DFT results

Calculations on a sheet of BiSbS3 (R3m) (2 layers) with PBE+D3(BJ) (remark: doubtful) yield an electron affinity (EA) of 5.2 eV. In experiments on PbS (Fm-3m), the electron affinity is 4.6 eV (300 K). With GGA-PBEsol, we obtain for the (001) surface of galena (PbS) (Fm-3m) (14.8 Å film) an electron affinity (EA) of 3.7 eV. With r²SCAN, we obtain for an atomically thin sheet of GeBi$_2$Te$_4$ (R$\bar{3}$m) (1L nanosheet) an electron affinity (EA) of 4.1 eV. Calculations on the (11-20) surface of MgCdZn2S4 (P3m1) (3.9 Å film) with PBE+D3(BJ) yield an electron affinity (EA) of 3.2 eV. When GeTe (R3m) is measured, the electron affinity is 4.2 eV (2e+20 carriers per cm³, from Al-Al2O3-GeTe junction, tunnelling). With GGA-PBE, we obtain for the (11-20) surface of α-GeTe (R3m) (4.2 Å film) an electron affinity (EA) of 3.9 eV. With PBE0, we obtain for YSc$_2$N$_3$ (010) (C2/m) (film thickness 9.9 Å) an electron affinity (EA) of 1.4 eV. With r2SCAN+rVV10, we obtain for an atomically thin sheet of 3R-tungsten disulfide (R3m) (2L) (remark: doubtful) an electron affinity (EA) of 3.9 eV. With GGA-PBEsol, we obtain for Al$_2$NP (11$\bar{2}$0) (P3m1) (film thickness 10.5 Å) an electron affinity (EA) of 4.1 eV. With vdW-DF, we obtain for SrZn$_2$N$_2$ (110) (P2/m) (film thickness 10.2 Å) an electron affinity (EA) of 2.6 eV. Calculations on the (010) surface plane of PZT 50/50 (Pb$_2$ZrTiO$_6$) (Amm2) (film thickness 12.0 Å) with GGA-PBE yield an electron affinity (EA) of 2.8 eV. Calculations on Li$_2$CdZnP$_2$ (11$\bar{2}$0) (R3m) (film thickness 4.2 Å) with GGA-PBE yield an electron affinity (EA) of 2.8 eV. Calculations on HfSnO$_4$ (010) (P2$_1$/m) (film thickness 7.0 Å) with PBE0@PBE yield an electron affinity (EA) of 3.6 eV. With HSE06@PBE, we obtain for zinc-blende Si$_{0.5}$Ge$_{0.5}$ (110) (F$\bar{4}$3m) (film thickness: 11.9 Å, termination: H) an electron affinity (EA) of 3.2 eV. Measurements on Ta2O5 (phase not stated) find an electron affinity of 3.2 eV. Calculations on the (010) surface plane of tantalum pentoxide (Ta$_2$O$_5$) (Pmmn) (film thickness 13.0 Å) with GGA-PBEsol yield an electron affinity (EA) of 4.7 eV. With rev-vdW-DF2, we obtain for a sheet of ZrNCl (R-3m) (2 layers) an electron affinity (EA) of 5.0 eV. Experimentally, SiO2 (amorphous) has an electron affinity of 0.9 eV (300 K, approximate). With HSE06@PBE, we obtain for the (0001) surface of α-quartz SiO2 (P3221) (5.5 Å film) an electron affinity (EA) of 4.1 eV.